{"formula": "amorphous InGaZnO4 with a surface OH density of 6.9 nm⁻²", "case": "band of the Zr-Cl stretch of Cl bonded to Zr (one mode per cell) at the reacting site after the step O-ZrCl3* + H2O → O-ZrCl2(OH)* + HCl (earlier: ZrCl4 binds at O-H and loses Cl as HCl), A_cell = 1.2 nm²", "xc": "r2SCAN+rVV10", "remark": "not checked against measurements; one small patch, and a learned potential made the glass; other bonds also changed, which the equation doesn't show; the product may have lower forms", "per-cell infrared absorption intensity for light polarized normal to the surface [km/mol]": 31}
{"formula": "hydroxylated (-111) surface of monoclinic HfO2 with 2.3 terminal OH/nm² and 2.3 bridging OH/nm²", "case": "band of the bend of OH bonded to two Hf (the 3rd highest in wavenumber of 4 such; one mode per cell) at the reacting site after the step O-H* + SiCl4 → O-SiCl3* + HCl, A_cell = 1.3 nm²", "xc": "rev-vdW-DF2", "remark": "not checked against measurements; the product may have lower forms; less sure, as it couples to atoms that were held", "per-cell infrared absorption intensity for light polarized normal to the surface [km/mol]": 8.9}
{"formula": "α-cristobalite SiO2(101) with 4.9 single silanols per nm²", "case": "band of the Si-O stretch of O bonded to Al and Si (mixed with the bend of OH bonded to Al and Si; one mode per cell) at the reacting site after the step O-SiMe3* + AlMe2(OiPr) → O-AlMe(OiPr)* + SiMe4 (earlier: SiMe3(NMe2) binds at O-H and loses NMe2 as HNMe2), 1.6 nm² cell", "xc": "rev-vdW-DF2", "remark": "not checked against measurements; the product may have lower forms", "per-cell infrared absorption intensity for light polarized normal to the surface [km/mol]": 130}
{"formula": "(2×1) reconstruction of clean Si(001)", "case": "band of the Ge-C stretch of CH3 bonded to Ge (mixed with the twist of GeH2 bonded to C and Si; 2 modes per cell) at the reacting site after the step GeH3CH3(g) → GeH2CH3* + H* (at the two atoms of one dimer (bare Si and bare Si)), A_cell = 2.4 nm²", "xc": "PBEsol", "remark": "not checked against measurements; the product may have lower forms; rough, from few k-points", "integrated IR absorption intensity per cell, summed over both in-plane polarisations [km/mol]": 33}
{"formula": "hydroxylated h-La2O3(0001) (10.0 OH nm⁻²)", "case": "band of the Si-O stretch of O bonded to three La and Si (mixed with the symmetric La-O stretch of O bonded to three La and Si; one mode per cell) at the reacting site after the step O-H* + SiMe3(NMe2) → O-SiMe3* + HNMe2, A_cell = 1.2 nm²", "xc": "rev-vdW-DF2", "remark": "not checked against measurements; one of several forms of this termination; the product may have lower forms", "per-cell infrared absorption intensity for light polarized normal to the surface [km/mol]": 170}
{"formula": "clean Mo(110)", "case": "band of the symmetric Mo-F stretch of F bonded to three Mo (one mode per cell) at the reacting site before the step WF5* → WF4* + F* (earlier: WF6 dissociates at its bond to F), A_cell = 1.1 nm²", "xc": "r2SCAN+rVV10", "remark": "not checked against measurements", "per-cell infrared absorption intensity for light polarized normal to the surface [km/mol]": 2.1}
{"formula": "amorphous Al2O3 with a surface OH density of 7.2 nm⁻²", "case": "band of the Al-O stretch of OH bonded to Al and Hf (one mode per cell) at the reacting site after the step O-H* + HfCl4 → O-HfCl3* + HCl, A_cell = 1.1 nm²", "xc": "rev-vdW-DF2", "remark": "not checked against measurements; one small patch, and a learned potential made the glass; other bonds also changed, which the equation doesn't show; the product may have lower forms", "per-cell infrared absorption intensity for light polarized normal to the surface [km/mol]": 11}
{"formula": "(0001) surface of β-Si3N4 bearing 6.0 NH2 and 6.0 NH per square nanometer", "case": "band of the scissor of NH2 bonded to Si (3 modes per cell) at the reacting site before the step N-H* + HfCp(NMe2)3 → N-Hf(C5H5)(NMe2)2* + HNMe2, A_cell = 1.5 nm²", "xc": "PBEsol", "remark": "not checked against measurements; rough, from few k-points", "integrated IR absorption intensity per cell, summed over both in-plane polarisations [km/mol]": 29}
{"formula": "clean Ir(111)", "case": "band of the in-plane vibration of H bonded to three Ir (the higher in wavenumber of 2 such; one mode per cell) at the reacting site after the step Ru(EtCp)2 → C14H17Ru* + H* (Ru(EtCp)2 dissociates at a C-H bond of an ethyl's CH3), A_cell = 1.0 nm²", "xc": "PBEsol", "remark": "not checked against measurements; the product may have lower forms", "per-cell infrared absorption intensity for light polarized normal to the surface [km/mol]": 0.0}
{"formula": "Ge(100)-(2×1), with one SH and one H on each dimer, and every SH on the same side of the row", "case": "band of the rock of CH3 bonded to N (mixed with the antisymmetric N-C stretch of CH3 bonded to N; the 3rd highest in wavenumber of 3 such; 6 modes per cell) at the reacting site after the step S-H* + Hf(NMe2)4 → S-Hf(NMe2)3* + HNMe2, 1.3 nm² cell", "xc": "r2SCAN+rVV10", "remark": "not checked against measurements; the product may have lower forms", "per-cell infrared absorption intensity for light polarized normal to the surface [km/mol]": 3.5}
{"formula": "clean Rh(111)", "case": "band of the umbrella of CH3 bonded to Al and Rh (one mode per cell) at the reacting site after the step AlMe3 → AlMe2* + Me*, A_cell = 1.0 nm²", "xc": "r2SCAN+rVV10", "remark": "not checked against measurements; the product may have lower forms", "per-cell infrared absorption intensity for light polarized normal to the surface [km/mol]": 0.3}
{"formula": "clean Ru(0001)", "case": "band of the C-H stretch of CH3 bonded to N (the 2nd highest in wavenumber of 4 such; 4 modes per cell) at the reacting site after the step Ti(NMe2)4 → Ti(NMe2)3* + NMe2*, A_cell = 1.0 nm²", "xc": "r2SCAN+rVV10", "remark": "not checked against measurements; the product may have lower forms", "per-cell infrared absorption intensity for light polarized normal to the surface [km/mol]": 46}
{"formula": "clean Co(0001)", "case": "band of the bend of CH bonded to two C and Co (mixed with the bend of CH bonded to two C; the 2nd highest in wavenumber of 3 such; 2 modes per cell) at the reacting site after the step aniline → NHPh* + H* (aniline dissociates at a bond to H), A_cell = 0.8 nm²", "xc": "PBEsol", "remark": "not checked against measurements; the product may have lower forms", "per-cell infrared absorption intensity for light polarized normal to the surface [km/mol]": 0.1}
{"formula": "hydroxylated MgO(111), with 13.1 bridging OH per nm²", "case": "band of the O-H stretch of weakly hydrogen-bonded OH bonded to three Mg (2 modes per cell) at the reacting site after the step O-H* + Hf(NMe2)4 → O-Hf(NMe2)3* + HNMe2, 0.9 nm² cell", "xc": "PBEsol", "remark": "not checked against measurements; the product may have lower forms; rough, from few k-points", "integrated IR absorption intensity per cell, summed over both in-plane polarisations [km/mol]": 88}
{"formula": "clean Au(111)", "case": "band of the rock of CH3 bonded to Si (the highest in wavenumber of 3 such; 3 modes per cell) at the reacting site after the step SiMe3(NMe2) → SiMe3* + NMe2*, A_cell = 1.2 nm²", "xc": "PBEsol", "remark": "not checked against measurements; the real surface's full reconstruction is left out; the product may have lower forms", "per-cell infrared absorption intensity for light polarized normal to the surface [km/mol]": 72}